loss of one Cl atom from adsorbed Ti(NH)Cl₃ to the N/Ti-terminated TiN(100) surface, leaving Ti(NH)Cl₂* and Cl* by harmonic transition-state theory on r2SCAN+rVV10//rev-vdW-DF2 (remark: the same calculation in rev-vdW-DF2 missed its lab check on barriers) -> base-10 logarithm of the forward reaction rate constant in s⁻¹ at 200 °C 3.3, base-10 logarithm of the forward reaction rate constant in s⁻¹ at 300 °C 5.0, base-10 logarithm of the forward reaction rate constant in s⁻¹ at 400 °C 6.2, log₁₀(k_−1/s⁻¹), reverse step, per site with θ = 1 for each reacting adsorbate, T = 300 °C 9.4
reaction Rh(C2H4)2(Cp)* → Rh(cyclo[CCHCHCHCH])(C2H4)2* + H* on Rh(111) precovered with 5.1 H per nm², 1.57 nm² surface supercell by harmonic transition-state theory on r2SCAN+rVV10//rev-vdW-DF2 (remark: the same calculation in rev-vdW-DF2 missed its lab check on clean surfaces' barriers; the slab's lower magnetic state isn't used; may be too fast, as any rise to the separated fragments isn't counted) -> base-10 logarithm of the forward reaction rate constant in s⁻¹ at 200 °C 7.6, base-10 logarithm of the forward reaction rate constant in s⁻¹ at 300 °C 8.6, base-10 logarithm of the forward reaction rate constant in s⁻¹ at 400 °C 9.3
dissociation of adsorbed SiBr₂ into adsorbed SiBr and Br on Mo(111) by harmonic transition-state theory on optB88-vdW//rev-vdW-DF2 (remark: the same calculation in rev-vdW-DF2 missed its lab check on barriers; a reactant or product has no intact minimum; further bonds break past the saddle) -> base-10 logarithm of the forward reaction rate constant in s⁻¹ at 200 °C 12.2, base-10 logarithm of the forward reaction rate constant in s⁻¹ at 300 °C 12.3, base-10 logarithm of the forward reaction rate constant in s⁻¹ at 400 °C 12.3, log₁₀ of the surface reaction probability per collision from the gas phase at 300 °C 0.0
amorphous InGaZnO4 (cooled at 270 K/ps), In atom (neighbours O at 2.12, 2.21, 2.22, 2.25 and 2.46 Å; H at 1.79 Å; nearest metal Ga at 3.09 Å; 1.79 Å from the defect) at an O vacancy holding two H (charge 0; as two H on metals; the missing O was bonded to 2 In, 1 Ga and 1 Zn; nearest metals Ga at 1.8 Å, In at 2.2 Å, In at 2.3 Å, Zn at 2.3 Å and In at 3.6 Å) by HSE06 ΔSCF on r2SCAN geometries (remark: not checked against measurements; a learned potential made the glass) -> In 3d BE shift vs. mean In BE of the defect-free film -0.54 eV
cubic yttrium oxide (Ia-3), K-for-Y substitution, substitutional site 8a, coordination number 6 with O ligands, mean bond length at the site 2.28 Å by HSE06 hybrid DFT (remark: the host's gap may be too narrow) -> (1+/1-) thermodynamic transition level above the valence band edge 0.93 eV, (1+/1-) thermodynamic transition level below the conduction band edge 4.72 eV, (1-/2-) thermodynamic transition level above the valence band edge 1.11 eV, (1-/2-) thermodynamic transition level below the conduction band edge 4.54 eV
wurtzite AlN with Mg on 16.7% of the cation sites and Ta on 8.33% of the cation sites, (0001) film at -3% biaxial strain, one quasi-random Al36Mg8Ta4N48 cell by GGA-PBEsol (remark: the same calculation in r2SCAN+rVV10 missed its lab check) -> thickness coupling coefficient kt² 4.4 %
SiH₂Cl₂ on freestanding 1L-WS₂, molecular adsorption, coverage 0.72 nm⁻² by rev-vdW-DF2//r2SCAN+rVV10 (remark: not checked against measurements) -> adsorption energy, defined as E(adsorbate/surface) − E(surface) − E(free adsorbate) -0.32 eV
an O vacancy holding one H in amorphous In-Zn oxide (In:Zn = 1:5), mean over sites by HISS (remark: a learned potential made the glass; not checked against measurements; leaves out levels buried in the valence band, so may be too shallow; some of its traps are shallow in r2SCAN, and may ionise in a larger cell) -> occupied Kohn–Sham defect level relative to the CBM, q = -1 -0.89 eV